{"formula": "aqueous-phase [Cu(C5H7O2)2]−", "case": "trigonal planar, singlet, ligand bound by 1 C and 2 carbonyl O; ligand, in any protonation state: acetylacetonate", "xc": "B3LYP-D4/C-PCM with 12 explicit outer waters", "mean bond length from Cu to the ligand's carbonyl O [Å]": 2.019, "mean bond length from Cu to the ligand's C [Å]": 2.049, "number of hydrogen bonds donated to the outer waters": 0.00, "number of hydrogen bonds accepted from the outer waters": 8}